DFT results

DFT-r2SCAN run on hexagonal ScZrCSe [P-6m2, hexagonal] finished: colour CIELAB (L*) = 70, colour CIELAB (a*) = -6, colour CIELAB (b*) = 1, colour CIELAB (C*) = 6
DFT-r2SCAN run on monoclinic ordered PdSn0.75Ge0.25 [Pm, monoclinic] finished: colour CIELAB (L*) = 82, colour CIELAB (a*) = 0.00, colour CIELAB (b*) = 1, colour CIELAB (C*) = 1
DFT-r2SCAN run on Sr2PtAgN [P4/mmm] finished: colour CIELAB (L*) = 71, colour CIELAB (a*) = 0.00, colour CIELAB (b*) = -2, colour CIELAB (C*) = 2
DFT-r2SCAN run on hexagonal Ba5Ga2Al3Ge [P-6m2, hexagonal] finished: colour CIELAB (L*) = 76, colour CIELAB (a*) = 2, colour CIELAB (b*) = 3, colour CIELAB (C*) = 4
DFT-r2SCAN run on LaMg2In3 [P63/mmc] finished: colour CIELAB (L*) = 86, colour CIELAB (a*) = 1, colour CIELAB (b*) = 4, colour CIELAB (C*) = 4
DFT-r2SCAN run on tetragonal TiVAu [P4/nmm, tetragonal] finished: colour CIELAB (L*) = 78, colour CIELAB (a*) = 0.00, colour CIELAB (b*) = -3, colour CIELAB (C*) = 3
r2SCAN+rVV10 run on triclinic RhRuTe6 [P-1, triclinic] finished: colour CIELAB (L*) = 78, colour CIELAB (a*) = -1, colour CIELAB (b*) = -2, colour CIELAB (C*) = 2
r2SCAN+rVV10 run on Sr3Mg2As4 [C2/m] finished: colour CIELAB (L*) = 62, colour CIELAB (a*) = -1, colour CIELAB (b*) = -6, colour CIELAB (C*) = 6
DFT-r2SCAN run on tetragonal BaAu3Sn [P4/nmm, tetragonal] finished: colour CIELAB (L*) = 76, colour CIELAB (a*) = 3, colour CIELAB (b*) = 3, colour CIELAB (C*) = 4
r2SCAN+rVV10 run on monoclinic SrRhPdBi2 [P21/m, monoclinic] finished: colour CIELAB (L*) = 75, colour CIELAB (a*) = 3, colour CIELAB (b*) = 9, colour CIELAB (C*) = 10
DFT-r2SCAN run on tetragonal ScPd14Au [P4/mmm, tetragonal] finished: colour CIELAB (L*) = 85, colour CIELAB (a*) = 1, colour CIELAB (b*) = 6, colour CIELAB (C*) = 6
DFT-r2SCAN run on tetragonal RhIn5 [I4/mcm, tetragonal] finished: colour CIELAB (L*) = 84, colour CIELAB (a*) = 0.00, colour CIELAB (b*) = 3, colour CIELAB (C*) = 3